crystal & space group & case & functional & result \\
\hline
C$_{10}$H$_{4}$N$_{2}$S$_{2}$ & P2$_{1}$/c, #14 & (010) biaxial strain, ε = +3% & r2SCAN+D3(BJ) & longest center-to-vertex distance in the S coordination polyhedron 1.728 Å \\
S & Pnnm & -1.5% biaxial strain in the (001) plane & r2SCAN+D3(BJ) & longest center-to-vertex distance in the S coordination polyhedron 2.051 Å; ε$_{zz}$ (z normal to the (001) plane) 0.894 % \\
C$_{22}$H$_{12}$S$_{4}$ & P$\bar{1}$, #2 & at a pressure of 1 GPa & HSE06+D3 & longest center-to-vertex distance in the S coordination polyhedron 1.739 Å; dilatation ΔV/V -6.822 % \\
copper zinc germanium sulfide (Cu2ZnGeS4) & Ama2 & - & r²SCAN & longest center-to-vertex distance in the S coordination polyhedron 2.479 Å \\
ordered Cd$_{0.6}$Hg$_{0.4}$S & Imm2, #44 & - & HSE06 & longest center-to-vertex distance in the S coordination polyhedron 2.566 Å \\
PbS$_{3}$ & P2$_{1}$/m, #11 & at a pressure of 1.5 GPa & r2SCAN+rVV10 & longest center-to-vertex distance in the S coordination polyhedron 2.927 Å; dilatation ΔV/V -6.373 % \\
InSH & Pm, #6 & -2% [001] uniaxial strain & HSE06+D3 & longest center-to-vertex distance in the S coordination polyhedron 2.515 Å; average transverse strain 0.470 % \\
Y$_{3}$InS$_{6}$ & Cmc2$_{1}$, #36 & -1.5% [100] uniaxial strain & HSE06 & longest center-to-vertex distance in the S coordination polyhedron 2.914 Å; average transverse strain 0.352 % \\